Ag2HPS4 (space group P1)
functional: DFT-r2SCAN
ΔHf: -0.25 eV atom⁻¹

Au3Cu7 (space group C2/m)
functional: PET-OMat-S (machine-learned potential)
ΔHf: -0.04 eV atom⁻¹

Mn2CoZn (space group P4mm)
functional: DFT-r2SCAN
remark: doubtful: it includes the strain energy of another functional's geometry
ΔHf: 0.14 eV atom⁻¹

Sb4AsPTeS3 (space group Cm)
functional: PET-OMAD-S (machine-learned potential)
remark: doubtful: it includes the strain energy of another functional's geometry
ΔHf: -0.12 eV atom⁻¹

K3Na3As2PH3 (space group R3)
functional: DFT-PBEsol
ΔHf: -0.32 eV atom⁻¹

CdZn3STe3 (space group Amm2)
functional: DFT (LDA)
ΔHf: -0.36 eV atom⁻¹

Cr2PdTe6 (space group P-31m)
functional: DFT (LDA)
remark: doubtful: it includes the strain energy of another functional's geometry
ΔHf: -0.11 eV atom⁻¹

Sc6GeTe3S2 (space group C2)
functional: DFT-r2SCAN
ΔHf: -1.52 eV atom⁻¹

Pb4Hg4Se7S (space group P3m1)
functional: DFT-HSE06
ΔHf: -0.40 eV atom⁻¹

FeCuTi4Si4 (space group Cm)
functional: AM05
remark: doubtful: it includes the strain energy of another functional's geometry
ΔHf: -0.73 eV atom⁻¹

K3HSe2O8 (space group C2/m)
functional: vdW-DF-cx
ΔHf: -1.29 eV atom⁻¹

MgZn5S3Se3 (space group Cm)
functional: MACE-MPA-0 (machine-learned potential)
ΔHf: -0.85 eV atom⁻¹

SnGe2SiSe8 (space group P2)
functional: DFT-PBEsol
ΔHf: -0.28 eV atom⁻¹

Pd5Pt3Si (space group Imm2)
functional: SOGGA
ΔHf: -0.24 eV atom⁻¹

Sr2Pd3ZnAlGa3 (space group Cm)
functional: DFT-r2SCAN
ΔHf: -0.65 eV atom⁻¹

PdAu2Sn3 (space group R-3c)
functional: optB86b-vdW
remark: doubtful: it includes the strain energy of another functional's geometry
ΔHf: -0.29 eV atom⁻¹

Pt4TiSi3 (space group Cmm2)
functional: SOGGA
remark: doubtful: it includes the strain energy of another functional's geometry
ΔHf: -0.66 eV atom⁻¹

MgMn4ZnSe6 (space group Amm2)
functional: DFT-r2SCAN
ΔHf: -0.91 eV atom⁻¹

Ca2Pd3Sb2 (space group C2/m)
functional: DFT-HSE06
remark: doubtful: it includes the strain energy of another functional's geometry
ΔHf: -0.92 eV atom⁻¹

SrCa2Te3 (space group P-3m1)
functional: DFT-HSE06
ΔHf: -1.88 eV atom⁻¹

CaPtSn (space group P-62m)
functional: SG4
remark: doubtful: it includes the strain energy of another functional's geometry
ΔHf: -0.89 eV atom⁻¹

Zr3Co3ZnHg2 (space group Amm2)
functional: MACE-MPA-0 (machine-learned potential)
ΔHf: -0.20 eV atom⁻¹

Ti4WGe3 (space group I4/mcm)
functional: optB88-vdW
remark: doubtful: it includes the strain energy of another functional's geometry
ΔHf: -0.50 eV atom⁻¹

Rh10SiGe5 (space group Pm)
functional: MACE-MPA-0 (machine-learned potential)
ΔHf: -0.53 eV atom⁻¹

Ba2SrCaO4 (space group P4/mmm)
functional: DFT (LDA)
ΔHf: -3.02 eV atom⁻¹

ScTaCo2Bi2 (space group Pmn21)
functional: DFT-PBEsol
ΔHf: -0.31 eV atom⁻¹

Pt3TeSe5 (space group R3), sheet, 1 layer
functional: rVV10
ΔHf: -0.21 eV atom⁻¹

Rb2NaRhBr6 (space group P-3m1)
functional: mBEEF
remark: doubtful: it includes the strain energy of another functional's geometry
ΔHf: -1.47 eV atom⁻¹

Au3Cu (space group P63/mmc)
functional: r²SCAN+SOC
remark: doubtful: it includes the strain energy of another functional's geometry
ΔHf: -0.03 eV atom⁻¹
experiment: Au3Cu (phase not stated): formation enthalpy = -16.1 kJ/mol (298 K)

Zr2TiN (space group Immm)
functional: PET-OMAD-S (machine-learned potential)
ΔHf: -1.03 eV atom⁻¹

PbGe3Te12 (space group I4/mmm)
functional: PET-MAD-S 1.6 (machine-learned potential)
ΔHf: 0.00 eV atom⁻¹

Ag2ZnSiTe4 (space group I-4)
functional: DFT-r2SCAN
ΔHf: -0.23 eV atom⁻¹